Computed values

Li2PtI6 in R-3 by r2SCAN+rVV10 shifted to the HSE06 gap => n_∞ 2.58, clamped-ion dielectric permittivity ε(∞) 6.66, refractive index at a wavelength of 589 nm 3.72, static electronic birefringence 0.019, refractive-index anisotropy at 589 nm 0.085, direct-transition absorption onset at α = 1 × 10⁴ cm⁻¹ 2.10 eV
CH4BaN6O4 in P-1, no. 2 by r2SCAN+rVV10 shifted to the HSE06 gap => n_∞ 1.79, clamped-ion dielectric permittivity ε(∞) 3.21, refractive index at a wavelength of 589 nm 1.84, static electronic birefringence 0.440, refractive-index anisotropy at 589 nm 0.519, Abbe number V_d 21